[scalar-relativistic PBE0] isolated neutral Ca–Mn atom pair, head-on approach along the lowest potential curve found, at the stated c.m. energy (remark: not checked against measurements): closest-approach distance at 1 eV = 2.352 Å, closest-approach distance at 3 eV = 1.797 Å, closest-approach distance at 10 eV = 1.434 Å, closest-approach distance at 30 eV = 1.177 Å, closest-approach distance at 100 eV = 0.909 Å, closest-approach distance at 300 eV = 0.694 Å
[scalar-relativistic r2SCAN] an isolated pair of neutral O and S atoms, lowest electronic state found, head-on collision, by centre-of-mass energy (remark: not checked against measurements): closest-approach distance at 1 eV = 1.141 Å, closest-approach distance at 3 eV = 1.110 Å, closest-approach distance at 10 eV = 1.032 Å, closest-approach distance at 30 eV = 0.911 Å, closest-approach distance at 100 eV = 0.735 Å, closest-approach distance at 300 eV = 0.528 Å
[scalar-relativistic ωB97M-V] an isolated pair of neutral Co and Sn atoms, lowest electronic state found, head-on collision, by centre-of-mass energy (remark: not checked against measurements): closest-approach distance at 1000 eV = 0.616 Å, closest-approach distance at 3000 eV = 0.4436 Å
[scalar-relativistic PBE0] isolated neutral Lu–Au atom pair, head-on approach along the lowest potential curve found, at the stated c.m. energy (remark: not checked against measurements): closest-approach distance at 1000 eV = 0.764 Å, closest-approach distance at 3000 eV = 0.581 Å
[scalar-relativistic ωB97M-V] isolated neutral Sb–Bi atom pair, head-on approach along the lowest potential curve found, at the stated c.m. energy (remark: not checked against measurements): closest-approach distance at 300 eV = 1.051 Å, closest-approach distance at 1000 eV = 0.787 Å, closest-approach distance at 3000 eV = 0.577 Å
[scalar-relativistic LDA] isolated neutral Hf–Re atom pair, head-on approach along the lowest potential curve found, at the stated c.m. energy (remark: not checked against measurements): closest-approach distance at 300 eV = 0.969 Å, closest-approach distance at 1000 eV = 0.752 Å, closest-approach distance at 3000 eV = 0.575 Å
[scalar-relativistic Hartree-Fock] isolated neutral B–Os atom pair, head-on approach along the lowest potential curve found, at the stated c.m. energy (remark: not checked against measurements; lacks spin-orbit coupling, which matters here): closest-approach distance at 1 eV = 1.459 Å, closest-approach distance at 3 eV = 1.390 Å, closest-approach distance at 10 eV = 1.243 Å, closest-approach distance at 30 eV = 1.058 Å, closest-approach distance at 100 eV = 0.825 Å, closest-approach distance at 300 eV = 0.618 Å
[scalar-relativistic ωB97M-V] isolated neutral As–Tl atom pair, head-on approach along the lowest potential curve found, at the stated c.m. energy (remark: not checked against measurements): closest-approach distance at 300 eV = 0.939 Å, closest-approach distance at 1000 eV = 0.695 Å, closest-approach distance at 3000 eV = 0.510 Å
[scalar-relativistic MP2] an isolated pair of neutral F and Rh atoms, lowest electronic state found, head-on collision, by centre-of-mass energy (remark: not checked against measurements): closest-approach distance at 1000 eV = 0.4647 Å, closest-approach distance at 3000 eV = 0.3035 Å
[scalar-relativistic MP2] isolated neutral C–Au atom pair, head-on approach along the lowest potential curve found, at the stated c.m. energy (remark: not checked against measurements): closest-approach distance at 1000 eV = 0.4527 Å, closest-approach distance at 3000 eV = 0.3009 Å
[scalar-relativistic CCSD(T)] isolated neutral Cl–Os atom pair, head-on approach along the lowest potential curve found, at the stated c.m. energy (remark: not checked against measurements; lacks spin-orbit coupling, which matters here): closest-approach distance at 1 eV = 1.702 Å, closest-approach distance at 3 eV = 1.640 Å, closest-approach distance at 10 eV = 1.501 Å, closest-approach distance at 30 eV = 1.304 Å, closest-approach distance at 100 eV = 1.056 Å
[scalar-relativistic ωB97M-V] isolated neutral Cu–Nb atom pair, head-on approach along the lowest potential curve found, at the stated c.m. energy (remark: not checked against measurements): closest-approach distance at 1000 eV = 0.604 Å, closest-approach distance at 3000 eV = 0.4256 Å
[scalar-relativistic PBE0] an isolated pair of neutral Sn and Hg atoms, lowest electronic state found, head-on collision, by centre-of-mass energy (remark: not checked against measurements): closest-approach distance at 1000 eV = 0.768 Å, closest-approach distance at 3000 eV = 0.565 Å
[scalar-relativistic CCSD(T)] isolated neutral Xe–Ta atom pair, head-on approach along the lowest potential curve found, at the stated c.m. energy (remark: not checked against measurements): closest-approach distance at 300 eV = 1.013 Å, closest-approach distance at 1000 eV = 0.752 Å
[scalar-relativistic r2SCAN] isolated neutral Cu–Sn atom pair, head-on approach along the lowest potential curve found, at the stated c.m. energy (remark: not checked against measurements): closest-approach distance at 1000 eV = 0.625 Å, closest-approach distance at 3000 eV = 0.4516 Å
[scalar-relativistic r2SCAN] isolated neutral Cl–Ar atom pair, head-on approach along the lowest potential curve found, at the stated c.m. energy (remark: not checked against measurements): closest-approach distance at 1000 eV = 0.4473 Å, closest-approach distance at 3000 eV = 0.2864 Å
[scalar-relativistic PBE0] isolated neutral Al–Ag atom pair, head-on approach along the lowest potential curve found, at the stated c.m. energy (remark: not checked against measurements): closest-approach distance at 1000 eV = 0.525 Å, closest-approach distance at 3000 eV = 0.3544 Å
[scalar-relativistic r2SCAN] single gas-phase pair of neutral Sr atoms, head-on approach along the lowest potential curve found, at the stated c.m. energy (remark: not checked against measurements): closest-approach distance at 1000 eV = 0.636 Å, closest-approach distance at 3000 eV = 0.4553 Å
[scalar-relativistic LDA] isolated neutral Zn–Ru atom pair, head-on approach along the lowest potential curve found, at the stated c.m. energy (remark: not checked against measurements): closest-approach distance at 1000 eV = 0.610 Å, closest-approach distance at 3000 eV = 0.4379 Å
[scalar-relativistic Hartree-Fock] isolated neutral Li–Au atom pair, head-on approach along the lowest potential curve found, at the stated c.m. energy (remark: not checked against measurements): closest-approach distance at 1 eV = 1.659 Å, closest-approach distance at 3 eV = 1.531 Å, closest-approach distance at 10 eV = 1.283 Å, closest-approach distance at 30 eV = 1.031 Å, closest-approach distance at 100 eV = 0.762 Å, closest-approach distance at 300 eV = 0.546 Å
[scalar-relativistic CCSD(T)] isolated neutral Ar–Zr atom pair, head-on approach along the lowest potential curve found, at the stated c.m. energy (remark: not checked against measurements): closest-approach distance at 1 eV = 2.336 Å, closest-approach distance at 3 eV = 2.024 Å, closest-approach distance at 10 eV = 1.704 Å, closest-approach distance at 30 eV = 1.397 Å, closest-approach distance at 100 eV = 1.075 Å, closest-approach distance at 300 eV = 0.810 Å
[scalar-relativistic CCSD(T)] an isolated pair of neutral Mg and Ni atoms, lowest electronic state found, head-on collision, by centre-of-mass energy (remark: not checked against measurements; less sure, as one determinant describes the pair poorly): closest-approach distance at 30 eV = 1.113 Å
[scalar-relativistic Hartree-Fock] isolated neutral Ge–Re atom pair, head-on approach along the lowest potential curve found, at the stated c.m. energy (remark: not checked against measurements): closest-approach distance at 300 eV = 0.895 Å, closest-approach distance at 1000 eV = 0.666 Å, closest-approach distance at 3000 eV = 0.4922 Å
[scalar-relativistic ωB97M-V] isolated neutral H–Zn atom pair, head-on approach along the lowest potential curve found, at the stated c.m. energy (remark: not checked against measurements): closest-approach distance at 1000 eV = 0.1608 Å, closest-approach distance at 3000 eV = 0.0813 Å
[scalar-relativistic MP2] isolated neutral Tl–Pb atom pair, head-on approach along the lowest potential curve found, at the stated c.m. energy (remark: not checked against measurements; lacks spin-orbit coupling, which matters here): closest-approach distance at 1 eV = 2.200 Å, closest-approach distance at 3 eV = 2.069 Å, closest-approach distance at 10 eV = 1.850 Å, closest-approach distance at 30 eV = 1.612 Å, closest-approach distance at 100 eV = 1.336 Å
[scalar-relativistic LDA] isolated neutral He–Ti atom pair, head-on approach along the lowest potential curve found, at the stated c.m. energy (remark: not checked against measurements): closest-approach distance at 1000 eV = 0.2097 Å, closest-approach distance at 3000 eV = 0.1081 Å
[scalar-relativistic ωB97M-V] an isolated pair of neutral Cu and Lu atoms, lowest electronic state found, head-on collision, by centre-of-mass energy (remark: not checked against measurements): closest-approach distance at 1 eV = 1.897 Å, closest-approach distance at 3 eV = 1.776 Å, closest-approach distance at 10 eV = 1.553 Å, closest-approach distance at 30 eV = 1.321 Å, closest-approach distance at 100 eV = 1.069 Å, closest-approach distance at 300 eV = 0.852 Å
[scalar-relativistic CCSD(T)] isolated neutral H–Ga atom pair, head-on approach along the lowest potential curve found, at the stated c.m. energy (remark: not checked against measurements): closest-approach distance at 1000 eV = 0.1628 Å, closest-approach distance at 3000 eV = 0.0828 Å
[scalar-relativistic MP2] an isolated pair of neutral Co and Tl atoms, lowest electronic state found, head-on collision, by centre-of-mass energy (remark: not checked against measurements; lacks spin-orbit coupling, which matters here; less sure, as one determinant describes the pair poorly; far from CCSD(T), as second order isn't enough): closest-approach distance at 30 eV = 1.409 Å
[scalar-relativistic CCSD(T)] isolated neutral Ge–Au atom pair, head-on approach along the lowest potential curve found, at the stated c.m. energy (remark: not checked against measurements): closest-approach distance at 1 eV = 1.823 Å, closest-approach distance at 3 eV = 1.746 Å, closest-approach distance at 10 eV = 1.595 Å, closest-approach distance at 30 eV = 1.399 Å, closest-approach distance at 100 eV = 1.153 Å, closest-approach distance at 300 eV = 0.919 Å
[scalar-relativistic ωB97M-V] isolated neutral La–Pt atom pair, head-on approach along the lowest potential curve found, at the stated c.m. energy (remark: not checked against measurements): closest-approach distance at 300 eV = 1.019 Å, closest-approach distance at 1000 eV = 0.774 Å, closest-approach distance at 3000 eV = 0.572 Å
[scalar-relativistic ωB97M-V] isolated neutral Zr–Ba atom pair, head-on approach along the lowest potential curve found, at the stated c.m. energy (remark: not checked against measurements): closest-approach distance at 1000 eV = 0.709 Å, closest-approach distance at 3000 eV = 0.507 Å